Hf5RuRh4 (P4/mmm)
functional: r2SCAN
lattice constant a: 3.299 Å
lattice constant c: 15.73 Å
density: 13.63 g/cm³
mean distance to the nearest neighbour: 2.812 Å
shortest distance between two atoms: 2.808 Å

Mg2NiAl3 (P63/mmc)
functional: HSE06
formation energy: -0.3 eV/atom

RbSc5Te4Se4 (Cm)
functional: LDA
remark: doubtful: it includes the strain energy of another functional's geometry
formation energy: -1.5 eV/atom

UCu2P2 (P-3m1)
functional: rev-vdW-DF2+SOC
theoretical band gap: 0.0 eV

ordered Hg0.5Zn0.5Se0.5Te0.5 (P3m1), neutral Hg-on-Zn antisite defect (HgZn) (next to 4 Te), 32-atom host supercell, chemical potentials taken from the elemental phases
functional: MACE-MPA-0+D3(BJ) (machine-learned potential)
formation energy: 0.7 eV

CN5H4Cl (Cc), Te substituting for Cl, 1 in 4
functional: PBEsol
substitution energy: 3.3 eV

Zr2Ni2P3 (P-1), Ni-site Fe (FeNi) (site 1 of 2), site fraction 1/8
functional: PBEsol
density of states within about 0.4 eV of the Fermi level: 0.486 states/eV per atom

Cs2HfCl4Br2 (C2/m), (100) surface, 19.1 Å film
functional: HSE06
ionization potential: 6.9 eV

BaCuBi (I41md), (110) face, slab thickness = 10.0 Å
functional: MACE-MPA-0 (machine-learned potential)
surface energy: 0.5 J/m2

Ga3Al2N2P3 (I-4m2), (100) face, slab thickness = 7.2 Å
functional: vdW-DF3-opt2
remark: doubtful: it includes the strain energy of another functional's geometry
surface energy: 1.0 J/m2

Mg4Pd5Au (P4/mmm), (110) face, slab thickness = 4.5 Å
functional: HSE06
work function: 4.2 eV

Nb8Ge (Fmmm), neutral Ge-on-Nb antisite defect (GeNb) (next to 2 Ge and 12 Nb), germanium-rich, 36 atoms/cell
functional: r2SCAN
formation energy: -1.1 eV

Cu2CdGeSTe3 (Cm), (010) face, slab thickness = 8.4 Å
functional: r2SCAN
surface energy: 0.4 J/m2

La5NS4 (R-3m)
functional: SevenNet-0 (machine-learned potential)
shear modulus (Hill average): 29.59 GPa
Young's modulus (Hill average): 79.71 GPa
elastic constant C11: 117.0 GPa
elastic constant C12: 69.04 GPa
elastic constant C13: 72.27 GPa
elastic constant C33: 119.0 GPa

Ti6Ga2N (P4/mmm), neutral Ga-on-Ti antisite defect (GaTi) (14-fold site), 36-atom host supercell
functional: r2SCAN+SOC
density of states within about 0.4 eV of the Fermi level: 0.962 states/eV per atom

BaPt2AsSb (P21/m)
functional: PET-OMAD-S (machine-learned potential)
formation energy: -0.8 eV/atom

Fe3PtNi4 (I4/mmm), neutral missing Ni atom (VNi), 32-atom host supercell
functional: r2SCAN
mean outward shift of the defect site's first shell of neighbours: -0.020 Å
largest shift of a host atom: 0.068 Å

RuAg2O5 (I4mm)
functional: MACE-MPA-0+D3(BJ) (machine-learned potential)
volume: 15 Å³/atom

Pd4CuGaAs (P4/mmm), neutral missing Ga atom (VGa), 28-atom host supercell
functional: PBEsol+DMFT
largest lasting moment of a d shell in the paramagnet: 0.020 μB
largest instantaneous moment of a d shell: 0.736 μB

RuNiGeSi (P21), (100) face, slab thickness = 13.9 Å
functional: PBEsol
density of states within about 0.2 eV of the Fermi level: 0.466 states/eV per atom

ZrMn6AlIn5 (P-6m2)
functional: PBEsol
formation energy: 0.1 eV/atom

Mn3Ge (P63/mmc), (10-11) face, slab thickness = 12.0 Å
functional: r2SCAN
magnetic moment: 2.8 μB/atom

HgAsP (R3m), (11-20) face, slab thickness = 10.2 Å
functional: HSE06
ionization potential: 4.7 eV

BaSbAs (P3m1), (11-20) surface, 12.0 Å film
functional: PET-OMAD-S (machine-learned potential)
remark: doubtful
surface energy: 0.3 J/m2

LaAlGeO5 (C2/c), neutral missing Al atom (VAl), 48-atom host supercell
functional: CAM-B3LYP
theoretical gap between filled and empty levels: 2.475 eV
net spin moment of the cell: 3 μB
largest spin moment on one atom: 0.708 μB

ordered HgSe0.2Te0.8 (I-4), (100) face, slab thickness = 10.2 Å
functional: PBEsol
theoretical band gap: 1.1 eV

MgNi5P2 (Immm), (010) face, slab thickness = 12.7 Å
functional: PBEsol
theoretical band gap: 0.0 eV

SrPd2InSi (P4/nmm)
functional: PBEsol
formation energy: -0.7 eV/atom

Fr2PtI6, (111) thin film, film thickness ~13 Å, plane indexed on the ordered lattice, Rb replacing the outermost Fr atoms
functional: HSE12
electron affinity: 4.5 eV

SrGaAlS4 (P4/nbm)
functional: PBEsol
elastic constant C13: 18.36 GPa
elastic constant C33: 115.9 GPa
elastic constant C44: 21.48 GPa
Poisson's ratio (Hill average): 0.245
longitudinal speed of sound in a polycrystal: 4.666 km/s
transverse speed of sound in a polycrystal: 2.713 km/s

AgCu7 (P2/m), Cu-site Cd (CdCu) (site 5 of 5), site fraction 1/28
functional: r2SCAN
density of states within about 0.4 eV of the Fermi level: 0.284 states/eV per atom

In2PAs (Pca21), (100) surface, 3.6 Å film
functional: HSEsol
theoretical band gap: 2.4 eV